Relaxed structures from a DFT study of an In vacancy near the interface of Al2O3 on cation-terminated In0.5Ga0.5As(001)

They can include metastable forms and reference structures, such as a clean host or a free molecule. Learned potentials proposed many of the starting structures, and made any amorphous part.

A periodic cell (Al58As48Ga28H2In27O98, charge -1), relaxed in HSE06:
261
Lattice="11.849 0 0 0 11.7451 0 0.4268 0.5867 31.418" pbc="T T T"
In 0.54 0.142 0.142
Ga 9.083 3.198 0.079
In 6.517 5.715 0.051
O 7.883 10.65 0.181
Ga 2.682 3.357 0.293
In 11.395 6.756 0.368
In 6.125 0.104 0.514
Ga 2.916 9.208 0.908
Ga 8.97 9.341 0.928
As 4.367 4.847 1.532
As 7.655 1.879 1.644
As 10.28 4.757 1.661
As 7.524 7.528 1.796
As 1.684 1.743 1.898
As 10.559 10.876 1.937
As 1.462 7.69 2.056
As 4.408 10.672 2.088
In 5.978 3.384 3.029
In 11.775 3.171 3.224
Ga 3.049 6.154 3.227
Ga 9.061 0.521 3.29
Ga 8.931 6.14 3.252
In 6.008 9.017 3.36
Ga 3.044 0.47 3.488
In 11.884 9.451 3.652
As 1.697 4.594 4.612
As 7.716 10.541 4.626
As 4.631 1.856 4.679
As 7.541 4.7 4.681
As 10.337 7.623 4.746
As 4.291 7.667 4.766
As 10.456 1.671 4.895
As 1.72 11.029 5.28
In 6.126 0.235 6.119
Ga 3.059 3.098 6.082
Ga 8.961 3.171 6.058
In 0.165 6.122 6.104
In 5.934 6.133 6.168
Ga 9.029 9.123 6.248
Ga 3.058 9.168 6.34
As 1.675 1.254 7.171
As 10.518 10.713 7.383
As 10.362 4.623 7.526
As 7.655 1.715 7.631
As 4.365 4.587 7.606
As 7.625 7.541 7.605
As 1.664 7.604 7.668
As 4.609 10.486 7.68
In 11.855 2.914 8.833
Ga 9.015 6.068 9.044
In 11.794 9.115 8.982
Ga 3.077 11.903 8.967
Ga 9.035 11.851 8.969
In 6.01 3.142 9.053
Ga 3.013 6.055 9.052
In 6.078 8.938 9.159
As 1.61 4.482 10.377
As 10.341 1.59 10.514
As 4.386 1.664 10.484
As 7.624 4.624 10.517
As 10.357 7.534 10.528
As 1.664 10.468 10.47
As 4.408 7.471 10.557
As 7.652 10.469 10.555
Ga 3.012 3.141 11.915
Ga 9.007 3.152 11.945
In 11.944 6.006 11.947
Ga 2.992 8.974 11.917
In 6.033 0.224 11.95
In 6.056 6.066 12.048
Ga 8.98 8.967 12.003
In 11.973 11.921 12.009
As 4.39 10.443 13.323
As 7.622 1.735 13.431
As 4.402 4.571 13.432
As 1.657 1.752 13.453
As 10.364 4.578 13.495
As 1.649 7.532 13.468
As 10.341 10.425 13.463
As 7.65 7.526 13.557
Ga 3.078 11.957 14.73
Ga 8.994 11.97 14.844
Ga 3.056 6.055 14.884
In 5.988 9.091 14.862
In 5.971 3.126 14.955
Ga 9.023 6.007 15.027
In 11.826 8.918 15.005
In 11.936 3.167 15.054
As 1.6 10.647 16.193
As 4.502 1.43 16.327
As 4.496 7.515 16.347
As 7.459 10.715 16.285
As 10.36 1.549 16.455
As 7.626 4.497 16.493
As 1.765 4.659 16.462
As 10.393 7.388 16.649
Ga 2.905 9.011 17.401
Ga 8.764 9.065 17.478
Ga 3.076 2.88 17.631
In 6.415 6.409 17.777
In 0.418 0.479 17.98
Ga 8.862 2.781 17.974
O 1.537 7.966 18.162
In 6.095 0.362 18.263
In 0.503 6.157 18.272
O 7.384 8.123 18.379
O 1.621 2.102 18.591
O 7.841 1.469 18.925
O 4.335 3.319 18.952
H 9.64 3.664 18.992
O 2.848 9.985 19.081
O 8.773 10.121 19.101
O 3.384 6.01 19.522
O 4.368 0.687 19.609
Al 1.381 8.957 19.59
Al 7.242 9.268 19.739
O 5.755 10.235 19.663
O 0.729 4.614 19.758
Al 4.587 4.824 19.795
O 6.078 5.816 19.78
O 11.546 9.342 19.854
O 11.654 11.768 19.909
Al 1.174 2.949 20.075
Al 10.209 10.622 20.114
Al 4.065 10.774 20.138
O 11.816 6.959 20.468
Al 4.404 2.238 20.584
Al 8.035 1.475 20.747
O 11.498 2.494 20.847
O 6.303 2.215 20.902
Al 3.122 6.804 21.003
O 2.297 8.315 20.957
O 9.595 0.477 21.103
O 2.623 2.931 21.096
Al 0.48 5.511 21.239
O 7.224 8.195 21.187
Al 6.222 6.701 21.348
Al 11.043 8.336 21.342
O 4.775 4.021 21.385
O 9.619 9.517 21.393
O 8.604 3.092 21.499
Al 11.46 0.818 21.594
O 3.212 10.629 21.792
Al 6.744 3.689 21.912
O 7.379 11.947 21.939
Al 10.328 3.28 21.964
O 2.142 5.656 21.989
O 4.58 6.928 21.981
O 4.339 1.197 22.185
O 10.988 4.912 22.236
O 1.27 0.931 22.392
Al 3.095 4.085 22.446
O 6.963 5.44 22.355
O 9.93 7.389 22.479
Al 8.527 8.548 22.491
O 0.37 9.042 22.535
Al 2.185 9.256 22.467
Al 6.018 1.097 22.63
Al 9.021 11.502 22.805
Al 2.897 12.115 22.828
O 10.906 11.433 22.988
O 11.033 2.361 23.3
O 6.568 2.699 23.359
Al 10.314 6.03 23.5
O 1.637 3.753 23.623
O 2.914 8.111 23.63
O 4.183 4.772 23.703
O 8.59 9.964 23.652
Al 1.046 2.071 23.794
Al 3.832 6.573 23.808
O 7.633 7.698 23.838
Al 11.836 10.229 23.812
O 8.898 1.154 23.968
Al 7.312 5.995 24.042
O 1.822 10.338 24.058
O 8.979 5.189 24.253
O 6.221 0.476 24.397
O 2.823 1.291 24.37
O 11.771 6.363 24.468
Al 7.392 1.782 24.593
Al 1.21 5.115 24.742
O 5.296 6.837 24.742
Al 10.332 1.727 24.954
Al 2.427 8.985 25.091
Al 8.205 8.963 25.097
O 11.053 9.588 25.248
O 12.112 1.472 25.253
Al 5.051 4.698 25.262
O 6.815 4.815 25.254
O 2.65 5.961 25.251
O 6.383 9.578 25.401
O 9.5 7.597 25.571
Al 8.556 4.18 25.749
Al 11.422 7.791 25.725
O 10.267 3.406 25.841
Al 3.72 1.497 25.899
Al 5.421 8.191 25.895
Al 6.122 11.261 25.892
O 7.881 2.543 26.038
O 4.632 3.074 25.985
O 1.268 8.34 26.214
O 3.748 8.779 26.214
O 9.775 0.545 26.329
O 1.059 4.334 26.331
O 4.617 11.854 26.558
O 8.616 9.742 26.686
Al 10.313 10.545 26.709
Al 0.769 1.084 26.858
O 4.531 5.408 26.916
Al 2.628 5.144 27.04
O 2.422 1.519 27.139
Al 11.454 3.708 27.138
O 11.152 6.626 27.104
Al 9.387 6.713 27.091
O 6.577 7.521 27.1
O 12.126 11.213 27.084
O 6.986 12.09 27.249
O 8.704 5.119 27.272
Al 8.48 1.353 27.42
Al 2.622 8.133 27.606
Al 4.855 3.71 27.757
O 11.584 2.102 27.901
O 1.929 6.497 27.995
Al 7.636 8.912 28.043
Al 5.593 6.393 28.148
O 3.11 3.849 28.226
O 10.838 9.509 28.229
O 4.173 7.609 28.429
O 6.048 9.759 28.444
Al 5.446 12.151 28.39
O 4.926 2.136 28.487
O 8.653 2.756 28.529
O 6.231 4.689 28.505
Al 12.124 6.269 28.509
O 8.872 7.541 28.493
Al 0.404 10.437 28.63
Al 7.966 4.311 28.745
O 11.78 4.547 28.72
O 1.996 9.561 28.697
Al 3.1 1.987 28.779
O 9.281 12.171 28.906
O 3.739 11.933 29.163
Al 10.704 1.379 29.298
Al 5.202 8.615 29.448
Al 9.993 8.553 29.486
O 8.45 9.604 29.502
O 11.475 7.273 29.74
O 6.195 7.176 29.762
Al 3.053 10.507 29.789
Al 8.107 11.251 29.84
O 11.836 11.769 29.767
O 1.731 2.155 29.932
O 6.527 12.068 29.882
Al 0.667 3.575 30.055
O 8.309 4.841 30.448
O 10.909 2.718 30.566
O 4.189 9.404 30.623
H 4.141 3.257 30.746
O 1.527 4.678 31.086
O 10.417 8.888 31.21
O 2.169 10.809 31.268

A periodic cell (Al58As48Ga28H2In27O98, charge -2, net moment 1 μB), relaxed in HSE06:
261
Lattice="11.849 0 0 0 11.7451 0 0.4268 0.5867 31.418" pbc="T T T"
Ga 9.069 3.17 0.096
In 6.501 5.683 0.061
In 0.509 0.1 0.159
O 7.879 10.612 0.154
Ga 2.671 3.321 0.291
In 11.391 6.673 0.332
In 6.137 0.074 0.502
Ga 2.925 9.176 0.891
Ga 8.971 9.304 0.904
As 4.38 4.771 1.538
As 7.652 1.841 1.662
As 10.275 4.714 1.67
As 7.528 7.495 1.789
As 1.674 1.71 1.887
As 1.505 7.556 1.928
As 10.55 10.81 1.93
As 4.425 10.641 2.058
In 5.945 3.3 3.089
Ga 3.064 6.09 3.227
Ga 9.08 0.481 3.304
In 11.796 3.146 3.251
Ga 8.916 6.096 3.263
In 6.018 8.996 3.354
Ga 3.009 0.385 3.467
In 0.085 9.256 3.49
As 1.697 4.587 4.646
As 7.7 10.543 4.635
As 4.519 1.822 4.732
As 7.546 4.643 4.693
As 4.333 7.601 4.748
As 10.318 7.593 4.719
As 10.474 1.64 4.912
As 1.687 10.704 5.006
In 6.088 0.235 6.126
Ga 8.995 3.159 6.095
In 0.132 6.112 6.116
Ga 2.999 3.115 6.217
In 5.989 6.127 6.179
Ga 9.061 9.152 6.234
Ga 3.053 9.1 6.282
As 1.557 1.419 7.324
As 10.56 10.756 7.362
As 7.64 1.716 7.633
As 4.394 4.637 7.626
As 10.364 4.632 7.584
As 7.631 7.602 7.604
As 1.661 7.594 7.667
As 4.501 10.539 7.662
In 0.135 3.013 8.897
Ga 3.016 0.304 8.977
Ga 9.017 6.119 9.039
In 11.83 9.16 8.972
Ga 9.076 11.903 8.964
In 6.021 3.175 9.067
Ga 3.038 6.098 9.076
In 6.049 9.031 9.112
As 4.411 1.708 10.524
As 10.366 1.677 10.508
As 1.639 4.591 10.465
As 7.635 4.667 10.524
As 10.371 7.588 10.525
As 1.674 10.524 10.481
As 7.661 10.517 10.535
As 4.428 7.542 10.557
Ga 3.037 3.196 11.938
Ga 9.021 3.189 11.945
Ga 3.002 9.03 11.917
In 11.959 0.227 11.995
In 6.064 0.271 11.956
In 6.062 6.114 12.036
In 11.956 6.093 11.981
Ga 8.981 9.012 11.985
As 4.41 10.488 13.325
As 7.641 1.78 13.448
As 1.665 1.786 13.453
As 4.421 4.626 13.453
As 10.376 4.626 13.501
As 1.668 7.6 13.497
As 10.337 10.469 13.463
As 7.662 7.564 13.555
Ga 3.087 11.993 14.723
Ga 9.002 12.01 14.849
Ga 3.065 6.1 14.892
In 5.996 9.12 14.855
In 5.984 3.167 14.956
In 11.945 3.201 15.044
Ga 9.031 6.042 15.024
In 11.826 8.969 15.005
As 1.609 10.682 16.197
As 4.511 1.466 16.321
As 7.469 10.739 16.288
As 4.507 7.551 16.355
As 10.372 1.586 16.46
As 7.641 4.526 16.5
As 1.774 4.688 16.462
As 10.401 7.423 16.648
Ga 2.907 9.039 17.397
Ga 8.769 9.086 17.478
Ga 3.081 2.905 17.622
In 6.42 6.431 17.773
In 0.421 0.502 17.976
Ga 8.872 2.812 17.975
In 6.101 0.386 18.244
O 1.546 7.983 18.164
In 0.501 6.176 18.26
O 7.394 8.139 18.383
O 1.631 2.119 18.588
O 7.851 1.49 18.921
O 4.342 3.33 18.951
H 9.641 3.687 19.009
O 2.848 10.004 19.086
O 8.777 10.137 19.108
O 3.392 6.017 19.522
O 4.377 0.696 19.605
Al 1.388 8.973 19.588
Al 7.245 9.282 19.739
O 5.755 10.238 19.671
O 0.735 4.627 19.753
Al 4.598 4.835 19.791
O 6.086 5.827 19.78
O 11.551 9.35 19.856
O 11.663 11.776 19.909
Al 1.18 2.963 20.067
Al 10.218 10.632 20.112
Al 4.074 10.783 20.135
O 11.818 6.968 20.47
Al 4.409 2.247 20.573
Al 8.043 1.481 20.738
O 11.505 2.502 20.839
O 6.308 2.218 20.899
Al 3.126 6.811 21
O 2.303 8.322 20.955
O 9.604 0.487 21.1
O 2.627 2.938 21.091
Al 0.483 5.519 21.235
O 7.23 8.202 21.186
Al 6.228 6.708 21.346
Al 11.048 8.344 21.34
O 4.783 4.027 21.38
O 9.626 9.53 21.398
O 8.608 3.097 21.498
Al 11.466 0.826 21.591
O 3.221 10.633 21.794
Al 6.747 3.692 21.908
O 7.385 11.945 21.923
Al 10.333 3.283 21.956
O 2.146 5.661 21.987
O 4.585 6.931 21.98
O 4.344 1.206 22.176
O 10.99 4.915 22.231
O 1.277 0.932 22.385
Al 3.098 4.088 22.438
O 6.966 5.442 22.351
O 9.933 7.394 22.473
Al 8.531 8.551 22.485
O 0.377 9.044 22.532
Al 2.191 9.26 22.466
Al 6.025 1.098 22.612
Al 9.027 11.497 22.792
Al 2.905 12.123 22.817
O 10.913 11.434 22.986
O 11.039 2.355 23.288
O 6.571 2.697 23.352
Al 10.313 6.033 23.493
O 1.639 3.751 23.614
O 2.918 8.111 23.626
O 8.589 9.964 23.648
O 4.187 4.769 23.697
Al 1.053 2.068 23.789
Al 3.835 6.571 23.804
O 7.638 7.695 23.829
Al 11.841 10.228 23.81
O 8.9 1.15 23.952
Al 7.312 5.993 24.04
O 1.823 10.334 24.061
O 8.981 5.186 24.248
O 6.224 0.466 24.378
O 2.826 1.292 24.361
O 11.776 6.361 24.454
Al 7.394 1.771 24.58
Al 1.211 5.112 24.732
O 5.302 6.833 24.735
Al 10.335 1.713 24.941
Al 2.428 8.98 25.089
Al 8.205 8.956 25.088
O 12.116 1.46 25.242
O 6.818 4.806 25.245
O 2.651 5.956 25.242
O 11.053 9.577 25.237
Al 5.057 4.684 25.253
O 6.383 9.567 25.391
O 9.504 7.585 25.559
Al 8.558 4.166 25.739
Al 11.424 7.782 25.716
O 10.27 3.392 25.825
Al 3.721 1.488 25.892
Al 5.422 8.182 25.895
Al 6.121 11.251 25.874
O 7.884 2.531 26.023
O 4.637 3.061 25.971
O 1.269 8.329 26.208
O 3.75 8.771 26.209
O 9.775 0.528 26.309
O 1.061 4.321 26.316
O 4.614 11.839 26.537
O 8.619 9.729 26.674
Al 10.315 10.531 26.701
Al 0.77 1.067 26.849
O 4.535 5.394 26.902
Al 2.633 5.13 27.028
O 2.422 1.507 27.128
Al 11.457 3.686 27.125
O 11.157 6.598 27.079
Al 9.392 6.692 27.075
O 6.585 7.5 27.086
O 12.128 11.195 27.071
O 6.985 12.078 27.226
O 8.707 5.1 27.263
Al 8.482 1.336 27.406
Al 2.626 8.118 27.601
Al 4.857 3.696 27.746
O 11.576 2.078 27.883
O 1.932 6.481 27.982
Al 7.643 8.89 28.03
Al 5.601 6.375 28.14
O 3.114 3.835 28.209
O 10.844 9.483 28.209
O 4.18 7.59 28.412
O 6.056 9.734 28.423
Al 5.448 12.139 28.378
O 4.924 2.12 28.468
O 8.646 2.735 28.512
O 6.234 4.671 28.49
Al 12.126 6.239 28.485
O 8.874 7.52 28.473
Al 0.406 10.415 28.618
Al 7.969 4.291 28.743
O 11.782 4.52 28.704
O 2 9.545 28.685
Al 3.097 1.975 28.776
O 9.285 12.149 28.882
O 3.74 11.919 29.145
Al 10.707 1.354 29.29
Al 5.21 8.596 29.434
Al 9.999 8.525 29.471
O 8.461 9.584 29.479
O 11.465 7.239 29.707
O 6.196 7.152 29.755
Al 3.055 10.496 29.781
Al 8.11 11.229 29.82
O 11.835 11.742 29.751
O 1.717 2.131 29.91
O 6.535 12.053 29.856
Al 0.657 3.547 30.052
O 8.305 4.812 30.445
O 10.898 2.693 30.553
O 4.197 9.394 30.596
H 4.11 3.225 30.716
O 1.52 4.658 31.071
O 10.421 8.841 31.191
O 2.174 10.791 31.26

A periodic cell (Al58As48Ga28H2In27O98, charge -3), relaxed in HSE06:
261
Lattice="11.849 0 0 0 11.7451 0 0.4268 0.5867 31.418" pbc="T T T"
Ga 9.065 3.16 0.116
In 6.495 5.671 0.076
In 0.494 0.068 0.197
O 7.899 10.6 0.154
Ga 2.67 3.279 0.307
In 11.394 6.648 0.332
In 6.151 0.051 0.516
Ga 2.939 9.155 0.891
Ga 8.989 9.29 0.914
As 4.392 4.723 1.537
As 7.662 1.819 1.68
As 10.28 4.697 1.681
As 7.54 7.481 1.786
As 1.685 1.671 1.906
As 1.533 7.499 1.878
As 10.566 10.766 1.964
As 4.432 10.625 2.051
In 5.932 3.254 3.119
Ga 3.08 6.059 3.216
Ga 9.103 0.463 3.326
In 11.809 3.118 3.265
Ga 8.92 6.086 3.276
In 6.021 8.981 3.347
Ga 2.946 0.257 3.519
In 0.197 9.212 3.479
As 7.684 10.549 4.642
As 4.458 1.787 4.732
As 1.689 4.59 4.654
As 7.539 4.631 4.698
As 4.347 7.57 4.733
As 10.331 7.605 4.694
As 10.476 1.64 4.946
As 1.537 10.745 5.076
In 6.059 0.246 6.133
Ga 8.992 3.169 6.099
In 0.115 6.122 6.121
Ga 2.998 9.132 6.139
Ga 2.969 3.113 6.241
In 5.994 6.13 6.177
Ga 9.077 9.172 6.218
As 1.484 1.488 7.382
As 10.555 10.797 7.369
As 7.622 1.73 7.636
As 4.385 4.654 7.627
As 10.349 4.653 7.606
As 1.671 7.619 7.633
As 7.625 7.635 7.597
As 4.44 10.542 7.625
In 0.158 3.093 8.947
In 11.843 9.179 8.941
Ga 9.064 0.182 8.965
Ga 2.985 0.34 8.954
Ga 9.003 6.153 9.031
In 6.008 3.195 9.065
Ga 3.031 6.134 9.06
In 6.021 9.078 9.077
As 4.396 1.728 10.525
As 10.354 1.719 10.513
As 1.643 4.662 10.507
As 7.626 4.692 10.526
As 4.425 7.576 10.549
As 10.366 7.624 10.518
As 1.665 10.547 10.481
As 7.64 10.542 10.532
Ga 3.033 3.224 11.938
Ga 9.01 3.213 11.945
Ga 2.996 9.057 11.909
In 6.053 0.3 11.952
In 11.943 0.253 11.981
In 6.051 6.142 12.024
In 11.943 6.147 11.995
Ga 8.968 9.04 11.972
As 4.403 10.512 13.328
As 1.657 1.806 13.451
As 7.631 1.804 13.456
As 4.418 4.654 13.459
As 10.368 4.654 13.505
As 1.666 7.637 13.514
As 10.324 10.494 13.463
As 7.656 7.585 13.554
Ga 3.076 12.014 14.721
In 5.989 9.139 14.849
Ga 8.993 0.289 14.85
Ga 3.057 6.122 14.893
In 5.977 3.191 14.955
In 11.939 3.222 15.036
Ga 9.022 6.063 15.023
In 11.814 8.999 15.005
As 1.602 10.702 16.204
As 4.506 1.485 16.32
As 7.465 10.752 16.293
As 4.503 7.571 16.359
As 10.367 1.608 16.464
As 7.635 4.543 16.507
As 1.77 4.703 16.465
As 10.395 7.442 16.651
Ga 2.899 9.054 17.396
Ga 8.764 9.099 17.481
Ga 3.076 2.919 17.622
In 6.411 6.446 17.773
In 0.412 0.519 17.976
Ga 8.868 2.832 17.978
In 6.099 0.402 18.234
O 1.547 7.991 18.17
In 0.49 6.187 18.257
O 7.393 8.148 18.39
O 1.631 2.129 18.593
O 7.851 1.502 18.924
O 4.341 3.335 18.957
H 9.633 3.702 19.021
O 2.845 10.014 19.093
O 8.775 10.146 19.118
O 3.396 6.021 19.528
O 4.38 0.7 19.608
Al 1.39 8.981 19.593
Al 7.242 9.289 19.746
O 5.75 10.236 19.685
O 0.733 4.634 19.758
Al 4.602 4.839 19.795
O 6.089 5.832 19.786
O 11.552 9.355 19.864
O 11.664 11.781 19.914
Al 1.18 2.971 20.071
Al 10.219 10.637 20.115
Al 4.075 10.787 20.138
O 11.816 6.972 20.477
Al 4.409 2.252 20.574
Al 8.044 1.485 20.738
O 11.506 2.506 20.844
O 6.309 2.221 20.903
Al 3.127 6.813 21.005
O 2.304 8.325 20.959
O 9.606 0.492 21.104
O 2.627 2.941 21.095
Al 0.481 5.523 21.239
O 7.232 8.205 21.192
Al 11.05 8.348 21.346
O 4.784 4.029 21.384
Al 6.229 6.711 21.352
O 9.628 9.536 21.404
O 8.608 3.099 21.505
Al 11.468 0.83 21.595
O 3.223 10.635 21.8
Al 6.747 3.693 21.914
O 7.387 11.945 21.92
Al 10.334 3.285 21.962
O 2.146 5.663 21.991
O 4.586 6.931 21.985
O 4.345 1.209 22.177
O 10.988 4.918 22.236
O 1.279 0.934 22.388
Al 3.098 4.09 22.441
O 6.965 5.444 22.358
O 9.935 7.397 22.477
Al 8.533 8.553 22.489
O 0.38 9.046 22.537
Al 2.194 9.262 22.471
Al 6.026 1.098 22.611
Al 9.029 11.495 22.791
Al 2.907 12.126 22.819
O 10.916 11.433 22.987
O 11.042 2.354 23.291
O 6.571 2.695 23.356
Al 10.31 6.036 23.501
O 1.64 3.751 23.616
O 2.921 8.111 23.629
O 4.188 4.766 23.701
O 8.59 9.965 23.651
Al 1.055 2.067 23.795
Al 3.839 6.57 23.812
O 7.644 7.693 23.832
Al 11.843 10.228 23.815
O 8.904 1.148 23.948
Al 7.304 5.996 24.049
O 1.826 10.334 24.066
O 8.978 5.186 24.253
O 6.227 0.459 24.373
O 2.827 1.292 24.363
O 11.778 6.36 24.454
Al 7.397 1.764 24.579
Al 1.212 5.111 24.736
O 5.312 6.835 24.73
Al 10.336 1.708 24.945
Al 2.43 8.979 25.093
Al 8.209 8.953 25.091
O 12.118 1.452 25.244
O 6.818 4.798 25.247
O 2.652 5.957 25.241
O 11.056 9.573 25.238
Al 5.059 4.665 25.254
O 6.387 9.562 25.389
O 9.51 7.579 25.56
Al 8.561 4.16 25.743
Al 11.427 7.778 25.722
O 10.275 3.389 25.826
Al 3.722 1.478 25.898
Al 5.427 8.178 25.902
Al 6.122 11.244 25.872
O 7.891 2.524 26.018
O 4.643 3.047 25.968
O 1.271 8.325 26.209
O 3.753 8.766 26.209
O 9.776 0.52 26.304
O 1.066 4.314 26.316
O 4.613 11.825 26.529
O 8.623 9.724 26.673
Al 10.318 10.526 26.706
Al 0.773 1.058 26.853
O 4.539 5.384 26.895
Al 2.639 5.122 27.032
O 2.424 1.5 27.13
Al 11.463 3.676 27.129
O 11.162 6.584 27.077
Al 9.397 6.682 27.077
O 6.594 7.488 27.08
O 12.131 11.185 27.073
O 6.986 12.074 27.219
O 8.709 5.093 27.266
Al 8.485 1.327 27.409
Al 2.63 8.111 27.604
Al 4.862 3.685 27.747
O 11.57 2.065 27.878
O 1.934 6.474 27.98
Al 7.65 8.883 28.031
Al 5.609 6.366 28.14
O 3.122 3.827 28.206
O 10.851 9.469 28.204
O 4.188 7.579 28.401
O 6.06 9.721 28.408
Al 5.458 12.128 28.386
O 4.929 2.108 28.461
O 8.627 2.727 28.505
O 6.235 4.663 28.486
Al 12.129 6.224 28.488
O 8.878 7.514 28.47
Al 0.41 10.402 28.621
O 11.79 4.506 28.705
O 2.007 9.537 28.682
Al 3.1 1.965 28.786
Al 7.969 4.284 28.752
O 9.296 12.143 28.878
O 3.748 11.908 29.141
Al 10.725 1.337 29.3
Al 5.217 8.586 29.428
Al 10.005 8.514 29.474
O 8.468 9.58 29.472
O 11.461 7.223 29.702
O 6.202 7.143 29.751
Al 3.059 10.49 29.786
Al 8.127 11.224 29.827
O 11.841 11.722 29.756
O 1.707 2.112 29.896
O 6.549 12.04 29.855
Al 0.657 3.528 30.064
O 8.306 4.801 30.448
O 10.895 2.681 30.55
O 4.206 9.386 30.582
H 4.089 3.176 30.708
O 1.529 4.636 31.072
O 10.433 8.834 31.186
O 2.179 10.775 31.262
